First-principles data

Q: What does LAK on r2SCAN geometries give for a Zn atom (bonded to 4 O at 1.95 to 2.03 Å) in amorphous InZnO_x (In/Zn = 1/1) (defect-free quenched configuration #2) (remark: such values missed their lab check; a learned potential made the glass)?
A: The C_Q(⁶⁷Zn) is 23.1 MHz.

Task: estimate the PBEsol result for ZB AlN containing 16.7% gallium (cation basis) (fully relaxed, single Al$_{40}$Ga$_8$N$_{48}$ SQS) (remark: not checked against measurements).
Answer: energy relative to the wurtzite phase 35.1 meV per formula unit

Q: What does r2SCAN on HSE06 geometries give for a N–P defect pair (N$_\text{O}$–P$_\text{Si}$) in α-quartz SiO$_2$ (charge -1, spin 1/2, about C1 symmetry, nucleus: Si with 4 O at 1.60 to 1.63 Å, 2.98 Å from the atom with the most spin) (remark: this charge is never the stable one)?
A: The N↑ − N↓ in the atom's Voronoi cell is 0.002 electrons.

Q: What does r2SCAN give for an O atom (bonded to 2 In, 1 Ga and 1 Zn at 1.86 to 2.34 Å) in InGaZnO$_4$ in the amorphous phase (defect-free quenched configuration #1) (remark: such values missed their lab check; a learned potential made the glass)?
A: The NQCC C_Q for ¹⁷O is -3.18 MHz and the asymmetry parameter of the nuclear quadrupole interaction is 0.60.